amorphous indium-zinc oxide (5:1 In:Zn), O atom (bonded to 3 In and 1 Zn; 3.29 Å from the defect) at interstitial H (charge +1; as a hydroxyl; nearest metals In at 2.6 Å, In at 2.7 Å, In at 2.8 Å, In at 2.9 Å and In at 3.0 Å) / LAK on r2SCAN geometries (remark: such values missed their lab check; a learned potential made the glass) / C_Q (e²qQ/h) of ¹⁷O 2.33 MHz
reaction Ru(CH2CHCHCH2)(PhEt)* → Ru(cyclo[C(CH2CH2)CHCHCHCHCH])(CH2CHCHCH2)* + H* on Ru(10-15) precovered with 5.9 CO per nm², 1.69 nm² cell, PhEt: ethylbenzene / rev-vdW-DF2 (remark: this method missed its lab check on clean surfaces' barriers; any barrier to entering the layer is left out) / apparent activation energy relative to the gas-phase reactant -2.90 eV
single Sb adatom on clean MgO(100) / transition-state theory on r2SCAN+rVV10 (remark: this method missed its lab check on barriers; the search for paths was incomplete; assumes that the spin changes freely along the path; the prefactor is assumed, and may be tenfold off) / single-path hopping rate in the most favourable direction at 25 °C 3.5e+06 s⁻¹ / single-path hopping rate in the most favourable direction at 100 °C 7.8e+07 s⁻¹ / single-path hopping rate in the most favourable direction at 250 °C 3e+09 s⁻¹ / single-path hopping rate in the most favourable direction at 400 °C 2.4e+10 s⁻¹
RuSi [Pm$\bar{3}$m], He interstitial, p(He) = 1 bar, compound formation neglected / PBEsol on rescaled r2SCAN geometries (remark: not checked against measurements) / base-10 logarithm of the solid solubility of helium at 100 °C in atoms per matrix atom -86.7 / base-10 logarithm of the solid solubility of helium at 400 °C in atoms per matrix atom -50.7 / base-10 logarithm of the solid solubility of helium at 800 °C in atoms per matrix atom -34.0
reaction MoH2(cyclo[CCHCHCHCH])(Cp)* → MoH2(Cp)* + cyclo[CCHCHCHCH]* on Mo(110) / harmonic transition-state theory on RPBE//rev-vdW-DF2 (remark: an adsorbate's ring lies on the surface, and has nearly left its metal) / lg(k$_{fwd}$/s⁻¹) at 200 °C 4.7 / lg(k$_{fwd}$/s⁻¹) at 300 °C 6.1 / lg(k$_{fwd}$/s⁻¹) at 400 °C 7.1
amorphous multicomponent oxide with In, Ga and Zn cations in a mole ratio of 1:4:1, O atom (bonded to 3 Ga; 3.25 Å from the defect) at interstitial H (charge +1; as a hydroxyl; nearest metals Ga at 2.5 Å, Ga at 2.6 Å, Ga at 2.6 Å, Ga at 3.1 Å and Ga at 3.2 Å) / DFT-r2SCAN (remark: not checked against measurements; a learned potential made the glass; without the cell's charged background, about 0.2 eV higher per unit of positive charge; with the core hole its sign may differ) / initial-state O 1s core-level binding energy shift relative to the O average in the defect-free film 0.99 eV / O 1s binding energy shift in the initial-state approximation, relative to the same atom without the defect 0.21 eV
Nb [Im-3m], free-standing 0.46 nm diameter [100] nanowire, 3 atoms per repeat, 300 K, current along the wire / PBEsol + non-self-consistent spin-orbit coupling on rescaled r2SCAN geometries (remark: not checked against measurements; functionals differ widely on its moments) / conductance in the ballistic limit 3.74 G₀ / Sharvin conductance per unit area 1.79 ×10¹⁵ S/m² / (G$_{bal}$/A)/(G$_{bal}$/A)_bulk 0.906 / conductivity ratio σ/σ$_{bulk}$ assuming equal, constant relaxation times 0.812
gaseous MoBr2(CO)3, name: dibromotricarbonylmolybdenum / G0W0@ωB97X-D3(BJ)//ωB97X-D3(BJ) (remark: not checked against measurements; a ground state's spin is unsure) / IE of occupied level 1, numbered from the top with degenerate levels merged 8.6 eV / IE of occupied level 2, numbered from the top with degenerate levels merged 9.0 eV / IE of occupied level 3, numbered from the top with degenerate levels merged 10.5 eV / IE of occupied level 4, numbered from the top with degenerate levels merged 11.1 eV / IE of occupied level 5, numbered from the top with degenerate levels merged 11.2 eV / IE of occupied level 6, numbered from the top with degenerate levels merged 11.3 eV
amorphous Si3N4 with 4.3 NH2 and 4.3 NH per nm², etch step (*N)3Si(OH) + H2O(g) + H2O(g) → (*N)2Si(OH)2 + *NH + H2O(g) (H2O breaking the Si-N back bond, with a second H2O as the proton's relay), at the Si that starts bonded to O at 1.65, N at 1.73, N at 1.78 and N at 1.79 Å, whose 1.78 Å bond breaks, 1.16 nm² cell / rev-vdW-DF2//r2SCAN+rVV10 (remark: not checked against measurements; a better way to the gas may need less; its edge-sharing tetrahedra may be unusually reactive; one patch of a glass that a learned potential made; one site of one small amorphous model; the surface is metastable, as it has a lower form) / E$_{des}$ of the gaseous product 0.50 eV
bond scission of adsorbed OCFO that gives CFO* and O* on iridium (100) / optB88-vdW//rev-vdW-DF2 (remark: the same calculation in rev-vdW-DF2 missed its lab check) / energy barrier for the surface reaction from the adsorbed initial state 0.71 eV
lone Ti adatom at a step of Ta(110) whose edge runs along a close-packed row / transition-state theory on r2SCAN+rVV10 with PBEsol's prefactor (remark: this method missed its lab check on barriers; functionals disagree on its spin; the slab's magnetism may be an artefact) / terrace hopping rate per path at 25 °C 2.6e+09 s⁻¹ / terrace hopping rate per path at 100 °C 1e+10 s⁻¹ / terrace hopping rate per path at 250 °C 4.8e+10 s⁻¹ / terrace hopping rate per path at 400 °C 1.1e+11 s⁻¹
m-ZrO$_2$($\bar{1}$11) fluorinated to 18.0 F per nm², reaction Zr* + 4 F* + HI(g) → Zr vacancy + ZrF3I(g) + HF(g) at a top Zr atom (originally bonded to 6 F; already out on the surface, 6.4 Å from its lattice site), reconstructed surface, 1.33 nm² cell / HSE06-D3(BJ)//r2SCAN+rVV10 (remark: r2SCAN+rVV10 missed its lab check on which materials etch; the surface has many rebuilt forms, and lower ones may exist; the surface is metastable, as it has a lower form) / ΔE$_{rxn}$ per atom removed (overall reaction) 2.69 eV